DFT results

Calculations on Gd-doped polar orthorhombic Hf0.5Zr0.5O2 (Pca2₁) with Gd on 6.25% of cation sites and charge-compensating vacancies on 1.56% of O sites (Hf15Zr15Gd2O63 SQS (one configuration), (111) film strained biaxially by 0%, collective polarization reversal with role reversal of polar and spacer layers) with HSE06 on r2SCAN+rVV10 geometries (remark: not checked against measurements) yield a polarisation switching barrier of 46.1 meV per formula unit.